DFT results

When an Ag₇Pd₂(10-10) slab [P-31m] (8.5 Å film) is calculated with HSE (remark: doubtful: it includes the strain energy of another functional's geometry), the E_surf is 1.1 J/m^2.

When an InNi₂La₂(100) slab [P4/mbm] (3.8 Å film) is calculated with GGA-PBEsol, the E_surf is 1.1 J/m^2.

When the (110) surface of ScPtAgIn [F-43m] (9.3 Å film) is calculated with HSE (remark: doubtful: it includes the strain energy of another functional's geometry), the E_surf is 1.1 J/m^2.

When a NiScMg(110) slab [P4/mmm] (4.5 Å film) is calculated with SevenNet-0 (machine-learned potential), the E_surf is 1.0 J/m^2.

When a ScCaSe₂(100) slab [P4/nmm] (7.9 Å film) is calculated with HSE (remark: doubtful: it includes the strain energy of another functional's geometry), the E_surf is 0.8 J/m^2.

We ran r²SCAN on a CdBa₂(110) slab [I4/mmm] (8.9 Å film) and found that its E_surf is 0.4 J/m^2.

We ran PET-OMAD-S (machine-learned potential) on an InPt₃(0001) slab [P6₃/mmc] (9.2 Å film) and found that its E_surf is 1.3 J/m^2.

When the (110) surface of NiCuZnAl [F-43m] (4.1 Å film) is calculated with vdW-DF3-opt1 (remark: doubtful: it includes the strain energy of another functional's geometry), the E_surf is 1.6 J/m^2.

When a MgSrGe(100) slab [Pnma] (7.8 Å film) is calculated with r²SCAN, the E_surf is 1.0 J/m^2.

We ran HSE on the (110) surface of Rh4Al [I4/m] (4.2 Å film) (remark: doubtful: it includes the strain energy of another functional's geometry) and found that its E_surf is 2.6 J/m^2.

We ran N12 on a Fe₂NpSi₂(100) slab [I4/mmm] (7.8 Å film) (remark: doubtful: it includes the strain energy of another functional's geometry) and found that its E_surf is 2.6 J/m^2.

When a ZnHg₄CdS₆(010) slab [Cm] (12.2 Å film) is calculated with PET-OMat-S (machine-learned potential), the E_surf is 0.2 J/m^2.

We ran MACE-MPA-0 (machine-learned potential) on the (11-20) surface of Nb2CP [P63/mmc] (8.2 Å film) and found that its E_surf is 2.1 J/m^2.

We ran r²SCAN on a GaIn₂Te₂Se(100) slab [I4mm] (8.4 Å film) and found that its E_surf is 0.2 J/m^2.

We ran GGA-PBEsol on a NiPd₂Ge₄(11-20) slab [R-3m] (7.7 Å film) and found that its E_surf is 1.1 J/m^2.

We ran optB88-vdW on the (0001) surface of MoIr3 [P63/mmc] (4.4 Å film) (remark: doubtful: it includes the strain energy of another functional's geometry) and found that its E_surf is 2.9 J/m^2.

When a ZrIn₂F₆(010) slab [C2/m] (3.9 Å film) is calculated with BEEF-vdW (remark: doubtful: it includes the strain energy of another functional's geometry), the E_surf is 0.2 J/m^2.

When a SnCu₂Ca₂(010) slab [C2/c] (5.6 Å film) is calculated with LDA (remark: doubtful: it includes the strain energy of another functional's geometry), the E_surf is 0.8 J/m^2.

We ran HSE on an AlLa₅Mg₄(110) slab [P4/mmm] (5.5 Å film) (remark: doubtful: it includes the strain energy of another functional's geometry) and found that its E_surf is 0.9 J/m^2.

We ran MACE-MPA-0 (machine-learned potential) on the (010) surface of MgTiAu4 [Cmmm] (12.9 Å film) and found that its E_surf is 1.1 J/m^2.

When the (100) surface of InRhO3 [Pnma] (8.1 Å film) is calculated with GGA-PBEsol, the E_surf is 1.6 J/m^2.

When an AlLa₂Mg(110) slab [Fm-3m] (13.5 Å film) is calculated with HSE (remark: doubtful: it includes the strain energy of another functional's geometry), the E_surf is 0.9 J/m^2.

When a GaInP₂(010) slab [Cm] (8.0 Å film) is calculated with r²SCAN, the E_surf is 0.8 J/m^2.

We ran PET-OMat-S (machine-learned potential) on a GaPt₃(101) slab [I4/mcm] (6.7 Å film) and found that its E_surf is 1.4 J/m^2.